| Formula | Space group | System | Theory | Remark | Result |
|---|---|---|---|---|---|
| amorphous In-Zn-O with In:Zn = 1:2 | - | O atom (neighbours Zn at 1.93 Å (which has 3 O), Zn at 2.01 Å (4 O), In at 2.18 Å (6 O), In at 2.20 Å (5 O); 2.59 Å from the defect) at an O vacancy (charge +2; the missing O was bonded to 3 In and 1 Zn; nearest metals In at 2.2 Å, Zn at 2.2 Å, In at 2.5 Å, In at 2.5 Å and Zn at 3.2 Å) | r²SCAN with half a core hole | such values missed their lab check; a learned potential made the glass; includes a lasting rearrangement of the glass | defect-induced shift of the same atom's O K-edge onset -0.47 eV; ΔE$_{centroid}$ (O K-edge XAS, relative to the same atom without the defect) -0.11 eV |
| amorphous oxide with a metal composition of In:Ga:Zn = 1:2:1 | - | O atom (bonded to 3 Ga; 3.51 Å from the defect) at interstitial H (charge -1; as a hydroxyl; nearest metals Zn at 2.5 Å, Zn at 2.5 Å, Ga at 2.6 Å, Ga at 2.6 Å and Ga at 2.9 Å) | r2SCAN | such values missed their lab check; a learned potential made the glass; metals trap two of the electrons, and in HSE06 such forms are almost never as stable as charge +1; includes a lasting rearrangement of the glass | C_Q(¹⁷O) 4.95 MHz; asymmetry parameter η of the electric field gradient tensor 0.26 |
| amorphous oxide with a metal composition of In:Ga:Zn = 10:1:1 | - | O atom (bonded to 3 In; 3.26 Å from the defect) at an O vacancy holding one H (charge +1; as H on metal; the missing O was bonded to 4 In; nearest metals In at 2.1 Å, In at 2.1 Å, In at 2.5 Å, In at 2.9 Å and Zn at 3.7 Å) | HSE06 on r²SCAN geometries | such values missed their lab check; a learned potential made the glass | C_Q(¹⁷O) 4.92 MHz |
| aqueous scission of the Si-Si bond in Si(OH)$_2$-Si by HF together with H$_3$O⁺ on the edge of a 10-atom silicon cage terminated with H, a cluster model of Si (100) | - | 3 further explicit waters, etchant at 1 mol/L, its parts already together, associative path | B3LYP-D4/C-PCM | this method missed its lab check; a lower path may exist | ΔG(lower → upper point) at T = 25 °C using the barrier-determining pair from ωB97M-V 104.6 kJ mol⁻¹ |
| HBr on clean Ni(100) | - | coverage 1.04 per nm², reacted: split into Br (on Ni) and H (on Ni), 1 Br-H bond opened | rev-vdW-DF2 | the same calculation in r2SCAN+rVV10 missed its lab check; other products may be lower | reactive adsorption energy from the gas (negative if exothermic) -2.48 eV |
| cubic MgO | Fm-3m | Ga$_{Mg}$-Ga$_{Mg}$ associate, charge -1, spin 1/2, about C2h symmetry, nucleus: Mg with 6 O at 2.01 to 2.12 Å, 4.45 Å from the atom with the most spin, mean of 2 alike | HSE06 | this charge is never the stable one; the isotropic part lacks core polarization | ²⁵Mg isotropic hyperfine coupling constant -2.68 MHz; ²⁵Mg axial hyperfine parameter b (A∥ = a + 2b) -0.25 MHz |
| cubic ZrN | Fm-3m | Sb diffusing by the vacancy mechanism, on N's site, paired with a vacancy of N, rich limits set by the pure elements or spontaneous vacancies, ignoring other compounds | RPBE on r²SCAN geometries | the same calculation in r2SCAN missed its lab check; diffusion in real samples may be far faster | Q with thermal equilibrium vacancies (Zr-rich limit) 2.66 eV; Q with thermal equilibrium vacancies (N-rich limit) 4.64 eV |
| clean W(110) | - | one impact of a neutral 50 eV Ar atom, incident along the normal, aimed at a point 0.1 Å from the middle of the widest gap between the top atoms, on a line that passes 1.57 Å from W at the top and 1.73 Å from W at the top, slab at 0 K, at the moment of the greatest force on the projectile | PBEsol on r²SCAN geometries | not checked against measurements; one trajectory, not a mean | E$_{pot}$ − E$_{pot}$(slab at rest, projectile at ∞) 30.95 eV |
| outward fluorine transport at the (111)-oriented palladium surface | - | 1.7 F atoms/nm², from its most stable site 2.15 to 4.3 Å deep to that on the surface | RPBE on rescaled rev-vdW-DF2 geometries | not checked against measurements; a host atom moved far off its site; the saddle leads to a state with a displaced host atom | energy barrier for the entire pathway, neglecting zero-point vibrational energy 0.35 eV |
| GaN:Zr (P63mc, [Zr] = 2.7×10²¹ cm⁻³, 6.25% of Ga sites) | - | periodic array of neutral dopants, at the undoped r2SCAN lattice, no spin-orbit coupling | HSE06 on r²SCAN geometries | not checked against measurements; dopant states pin the Fermi level, so the carrier count is an estimate | centroid of the second-lowest majority-spin Zr d band in the conduction band, measured from the valence band maximum 5.30 eV; onset of the second-lowest majority-spin Zr d-derived conduction-band level above the VBM 5.16 eV; upper edge of the second-lowest majority-spin Zr d resonance in the conduction band relative to the VBM 5.39 eV; occupation of the second-lowest Zr-d state within the conduction band (majority-spin channel) 0.0 %; Zr character of the second-lowest majority-spin Zr d resonance in the conduction band 50 % |
| short-circuited TiN(111)/Al$_{0.67}$Sc$_{0.33}$N(0001)/TiN(111) capacitor with a wurtzite film and Ti-terminated electrodes | - | 8 cation planes thick, ordered alloy with zigzag chains of the rarer cation, rock-salt TiN strained to fit the film, abrupt single-domain model, polarized from bottom to top, with one added N atom in the layer of cation plane 5 from the bottom, one per 55 Å², neutral cell, planes counted from the interface that the polarization points away from | r²SCAN+rVV10 | not checked against measurements; the electrode is strained by up to 5.6% | out-of-plane polar offset Δz(cation–anion) at cation plane 1 0.67 Å; out-of-plane polar offset Δz(cation–anion) at cation plane 2 0.57 Å; out-of-plane polar offset Δz(cation–anion) at cation plane 3 0.58 Å; out-of-plane polar offset Δz(cation–anion) at cation plane 4 0.59 Å; out-of-plane polar offset Δz(cation–anion) at cation plane 5 0.53 Å; out-of-plane polar offset Δz(cation–anion) at cation plane 6 0.47 Å |
| cubic ordered AlSb$_{0.75}$As$_{0.25}$ | P-43m | Ge$_{Al}$ center, an ordered alloy | DD-RSH-CAM | a lower state may be missing; a charge may not be stable; this method missed its lab check on levels | ZPL position for hole capture by a center of charge 0 1.25 eV; Franck–Condon shift for hole capture at charge 0 0.15 eV; mean energy of the phonons coupled to hole capture by a centre of charge 0 26 meV; lower-bound estimate of the Huang–Rhys parameter S for hole trapping in charge state 0 5.9; classical hole capture barrier (q = 0) 1.98 eV; emission maximum assuming radiative hole capture by a center of charge 0 1.10 eV |
| an N vacancy with added H near the interface of Si3N4 on the polar faces of GaN | - | 3.9 Å into the GaN from interface 1, the Ga face, (0001), of GaN against Si3N4 | TASK | one site in one model; a metastable level in HSE06; the passivant doesn't stay bonded at the defect; the same calculation in HSE06 missed its lab check | (+2/+1) charge transition level above the VBM of GaN 1.97 eV |
| amorphous-phase Ga$_2$O$_3$ | - | O atom (neighbours Ga at 1.84 Å (which has 4 O), Ga at 1.87 Å (4 O), Ga at 1.94 Å (4 O)), defect-free, quenched sample 7, 1 eV broadening, energy scale calibrated to ZnO's measured peak | r²SCAN with half a core hole | not checked against measurements; a learned potential made the glass | O K-edge peak absorption cross section (single peak) 1.29 Mb |
| trigonal Ta$_2$C | P-3m1 | Ir$_{C}$ center, rich limits set by the pure elements or spontaneous vacancies, ignoring other compounds | r2SCAN | not checked against measurements | Ir impurity formation energy in the Ta-rich limit, referenced to bulk Ir 4.48 eV; Ir impurity formation energy in the C-rich limit, referenced to bulk Ir 6.67 eV |
| oxidation by aqueous H$_2$O$_2$ plus HCl of the Si-Si back bond of Si(OH)-Si at a corner of an H-capped Si10 cluster ((111) model) | - | 3 further explicit waters, etchant at 1 mol/L, its parts already together, multistep oxidation | B3LYP-D4/C-PCM | this method missed its lab check | ΔG(lower → upper point) at T = 25 °C using the barrier-determining pair from ωB97M-V 105.9 kJ mol⁻¹ |